B4PAs2Sb (R3m), (11-20) surface, 6.8 Å film by HISS+SOC -> computed smallest direct gap 1.764 eV
YHOSe (P21/m, monoclinic), (0 1 0) facet, 13.8 Å film by HISS -> ionization energy 5.62 eV
SrZn2F6 (P-31m, trigonal) by DFT (PBEsol) (remark: doubtful) -> hole mass (harmonic mean over directions) 4.893 m_e
V3W5 (P4/mmm, tetragonal), (1 1 0) facet, 4.4 Å film by HSE06 hybrid DFT -> work function 4.76 eV
Ag2Zn3Al2 (C2/m, monoclinic), Ga incorporated on the Al sublattice, 1 in 8 by DFT (PBEsol) -> density of states within about 0.4 eV of the Fermi level 0.303 states/eV per atom
ScZnIn (P-62m, hexagonal), (10-10) facet, 13.1 Å film by r²SCAN+SOC -> density of states within about 0.2 eV of the Fermi level 0.634 states/eV per atom
Ag4Cu5 (P3m1), Mg substituting for Ag (site 2 of 4), 6.25% Mg by DFT (PBEsol) -> density of states within about 0.4 eV of the Fermi level 0.282 states/eV per atom
IrPTe (Pca21), (010) surface, 18.2 Å film by HISS (remark: doubtful: it includes the strain energy of another functional's geometry) -> surface energy 0.99 J/m2